Task: estimate the r²SCAN result for a neutral missing indium atom in HInK (R$\bar{3}$m) (24-atom cell) (remark: doubtful: the moment doesn't fit the electron count, so bands are partly filled on this k-mesh).
Answer: cell spin magnetic moment 0.778 Bohr magnetons and maximum site-projected spin moment 0.056 Bohr magnetons

Task: estimate the SCAN result for a substitutional calcium impurity at the titanium site (3-fold site) in AlN$_3$Ti$_4$ MAX phase (12.5% Ca) (remark: doubtful: the moment doesn't fit the electron count, so bands are partly filled on this k-mesh).
Answer: cell spin magnetic moment 0.765 Bohr magnetons and maximum site-projected spin moment 0.273 Bohr magnetons

Task: estimate the HSE06 result for a substitutional bismuth impurity at the selenium site (site 4 of 5) in Hf$_3$Se$_{10}$V$_2$ (P$\bar{1}$) (1 in 20).
Answer: cell spin magnetic moment 7.188 Bohr magnetons and maximum site-projected spin moment 1.866 Bohr magnetons

Q: What does r²SCAN give for a neutral missing cesium atom in Cl$_4$Cs$_2$Yb (I4/mmm) (35-atom cell) (remark: 4f levels left out; 4f moments left out)?
A: The cell spin magnetic moment is 0.999 Bohr magnetons and the maximum site-projected spin moment is 0.075 Bohr magnetons.

Task: estimate the GGA-PBEsol result for a neutral missing barium atom (next to 9 O) in Ba$_2$CrFO$_3$ (P4/nmm) (28-atom cell).
Answer: cell spin magnetic moment 10 Bohr magnetons and maximum site-projected spin moment 2.220 Bohr magnetons

Q: What does SOGGA11 give for Hf substituting for Ag in delafossite AgInO2 (R-3m) (1 in 7) (remark: doubtful)?
A: The cell spin magnetic moment is 0.420 Bohr magnetons and the maximum site-projected spin moment is 0.127 Bohr magnetons.

Task: estimate the GGA-PBEsol result for Co substituting for Si in K2NiF4-type Ca2SiO4 (I4/mmm) (1 in 5).
Answer: cell spin magnetic moment 1 Bohr magnetons and maximum site-projected spin moment 0.635 Bohr magnetons

Q: What does LDA give for a neutral missing selenium atom (site 1 of 2) in Se$_3$Y$_2$ (C2/m) (30-atom cell) (remark: doubtful: the moment doesn't fit the electron count, so bands are partly filled on this k-mesh)?
A: The cell spin magnetic moment is 0.991 Bohr magnetons and the maximum site-projected spin moment is 0.295 Bohr magnetons.

Q: What does HSE06 give for a substitutional gold impurity at the zinc site in As$_2$Ba$_2$Zn (C2/c) (1 in 6) (remark: doubtful)?
A: The cell spin magnetic moment is 0.500 Bohr magnetons and the maximum site-projected spin moment is 0.034 Bohr magnetons.

Task: estimate the r2SCAN+rVV10 result for a substitutional iridium impurity at the cobalt site in CoSc (Pm$\bar{3}$m) (1 in 16) (remark: doubtful: the moment doesn't fit the electron count, so bands are partly filled on this k-mesh).
Answer: cell spin magnetic moment 4.45 Bohr magnetons and maximum site-projected spin moment 1.068 Bohr magnetons

Q: What does mBEEF give for a neutral missing manganese atom in a sheet of MnS$_2$ (36-atom cell)?
A: The cell spin magnetic moment is 29 Bohr magnetons and the maximum site-projected spin moment is 3.223 Bohr magnetons.

Q: What does HSE06 give for a substitutional carbon impurity at the phosphorus site (4-fold site) in P$_3$RbZn$_4$ (R$\bar{3}$m) (1 in 12) (remark: doubtful)?
A: The cell spin magnetic moment is 0.000 Bohr magnetons and the maximum site-projected spin moment is 0.000 Bohr magnetons.